Calculations on BaSr8Ca2 [C2/m] with r2SCAN yield a mean atoms-in-molecules (AIM) charge on Ba of 0.40 e, a mean atoms-in-molecules (AIM) charge on Sr of 0.32 e and a mean atoms-in-molecules (AIM) charge on Ca of -1.48 e.
With r2SCAN, we obtain for the La-Rh-Pt compound LaRhPt [Imma, orthorhombic] a theoretical band gap with SOC of 0.00 eV.
Calculations on the Zr-Ni-Ru compound Zr5NiRu4 [P4/mmm, tetragonal] with r2SCAN yield a Bader volume averaged over Zr sites of 13.4 Å³, a Bader volume averaged over Ni sites of 18.1 Å³ and a Bader volume averaged over Ru sites of 21.6 Å³.
With r2SCAN, we obtain for V2WCr6 [R-3] a zz component of the V electric-field-gradient tensor in its principal axis system of 0.93 ×10²¹ V/m², an EFG asymmetry parameter η at the V site of 0.00, a magnitude of C_Q(V) of 1.17 MHz, a frequency of the uppermost V NQR line of 0.251 MHz, a zz component of the W electric-field-gradient tensor in its principal axis system of 7.38 ×10²¹ V/m² and an EFG asymmetry parameter η at the W site of 0.00.
Calculations on hafnium titanium niobium carbide (HfTi2NbC4) [P2/m, monoclinic] with r2SCAN yield a reflectivity for light of wavelength 450 nm of 45 %, a reflectivity for light of wavelength 550 nm of 44 %, a reflectivity for light of wavelength 633 nm of 42 % and a reflectivity for light of wavelength 650 nm of 41 %.
Calculations on the Sc-Zr-Co compound Sc3ZrCo2 [Pmc2_1, orthorhombic] with r2SCAN yield a net magnetic moment μ of 0.00 μ_B/atom.
Calculations on barium silver arsenide (BaAgAs2) [Cmcm, orthorhombic] with r²SCAN+rVV10 yield an As–As nearest-neighbor distance of 2.60 Å, an Ag–As nearest-neighbor distance of 2.64 Å and a Ba–As nearest-neighbor distance of 3.39 Å.
With r²SCAN+rVV10, we obtain for C8H7CoNO5 [P-1, triclinic] an electron occupation of the 2p subshell per carbon atom of 2.4, a centroid of the occupied C 2p PDOS (E_VBM = 0) of -5.75 eV, an electron occupation of the 2p subshell per oxygen atom of 4.8 and a centroid of the occupied O 2p PDOS (E_VBM = 0) of -4.78 eV.
Calculations on Mn2NbO3(PO4) [Cm, monoclinic] with HSE06 yield a highest Mn on-site moment magnitude within atom-centered spheres of 4.14 μ_B.
Calculations on KAsBr4 [C2/c, monoclinic] with r²SCAN+rVV10 yield a formation energy of -0.96 eV atom⁻¹.
Calculations on zirconium palladium silicide (ZrPd2Si2) [Cmc2_1, orthorhombic] with r2SCAN yield a bulk resistivity times mean free path along the axis where the product is largest of 30.2 ×10⁻¹⁶ Ω m².
Calculations on Hg3TeO6 [Ia-3, cubic] with r2SCAN yield a Bader volume averaged over Hg sites of 21.7 Å³, a Bader volume averaged over Te sites of 8.7 Å³ and a Bader volume averaged over O sites of 13.8 Å³.